Computed values

We ran r2SCAN on AlBN2 (P3m1) (+1.5% isotropic strain within the (0001) plane) and found that its lattice constant a is 2.884 Å, its lattice constant c is 18.60 Å, its density is 3.262 g/cm³, its mean distance to the nearest neighbour is 1.671 Å, its shortest distance from N to its first shell of neighbours is 1.515 Å and its longest distance from N to its first shell of neighbours is 1.887 Å.

When InAuAl2P4 (Pmm2) is calculated with PBEsol, the longest distance from P to its first shell of neighbours is 2.555 Å.

In experiments on TlSe (I4/mcm), the Debye temperature is 180 K (tetragonal). We ran PBE on tetragonal TlSe (I4/mcm) and found that its elastic constant C33 is 58.60 GPa, its elastic constant C44 is 5.94 GPa, its Poisson's ratio (Hill average) is 0.317, its longitudinal speed of sound in a polycrystal is 2.071 km/s, its transverse speed of sound in a polycrystal is 1.073 km/s and its elastic Debye temperature is 114.8 K.

When SrAl2ZrO6 (I-42m) is calculated with WC, the calculated smallest direct gap is 2.796 eV.

We ran PBEsol on HfMoO5 (C2/m) (ordering with Cm symmetry, 86% of pairs unlike) and found that its volume is 14.1 Å³ per atom.

We ran PBEsol on NbFe (Cmmm) (remark: not the ground state) and found that its volume is 14.1 Å³ per atom.

When GaAlN2 (P3m1) is calculated with MACE-MPA-0+D3(BJ) (machine-learned potential), the elastic constant C44 is 91.75 GPa, the Poisson's ratio (Hill average) is 0.251, the Vickers hardness (empirical estimate) is 16.13 GPa, the longitudinal speed of sound in a polycrystal is 8.241 km/s, the transverse speed of sound in a polycrystal is 4.754 km/s and the elastic Debye temperature is 707.6 K.

When ScTaGa2As2 (F222) is calculated with SevenNet-l3i5 (machine-learned potential), the volume is 17.9 Å³ per atom.

When BiAlO3 (Pmm2) is calculated with PBEsol (remark: doubtful), the density of states within about 0.2 eV of the Fermi level is 0.103 states/eV per atom.

When Ba2TiSnO6 (Fm-3m) is calculated with LDA, the energy of formation is -3.07 eV per atom.

We ran r2SCAN on Cd3ZnSe2Te2 (Cm) (-3% uniaxial strain along [001], other dimensions held) and found that its calculated band gap is 1.08 eV.

When In2GaAl3N6 (P3m1) is calculated with PET-OMat-S (machine-learned potential), the elastic constant C44 is 74.61 GPa, the Poisson's ratio (Hill average) is 0.266, the Vickers hardness (empirical estimate) is 13.16 GPa, the longitudinal speed of sound in a polycrystal is 7.302 km/s, the transverse speed of sound in a polycrystal is 4.125 km/s and the elastic Debye temperature is 587.9 K.

When a nanosheet of NbSnS4 is calculated with WC, the work function is 6.16 eV.

When VFePt3Ni3 (P-4m2) is calculated with PET-OMat-S (machine-learned potential), the energy of formation is -0.27 eV per atom.

When Ga5Te3S2 (I4/mmm) is calculated with PBE+D3(BJ), the lattice constant a is 3.967 Å, the lattice constant c is 28.35 Å, the density is 5.923 g/cm³, the mean distance to the nearest neighbour is 2.652 Å, the shortest distance from Te to its first shell of neighbours is 2.805 Å and the longest distance from Te to its first shell of neighbours is 2.849 Å.

When HgGeSe2 (Pmn21) (ε_biax = +2.4% in the (001) plane, all other strains zero) is calculated with PBEsol, the mean electron mass is 0.24 electron masses.